trigonal CdSb4Te7 in #164 / rVV10 / E_f -0.15 eV per atom
BaSi2 in P6/mmm / LDA / near-Fermi-level density of states (DOS, window half-width ≈ 0.2 eV) 0.544 states/eV per atom / Fermi-surface average of v_F 5.537 10⁵ m/s
1T-HfSe2 / PBE+D3(BJ) / cell volume per atom 24.2 Å³ per atom
tetragonal In4P2AsSb in #115, at 2 GPa / PBE+D4 / minimum optical phonon frequency ω_min at the Γ point (imaginary modes negative) 45.24 cm-1